Task: estimate the r2SCAN result for monoclinic K₂InGaS₄ (Pc).
Answer: electron effective mass 0.38 m0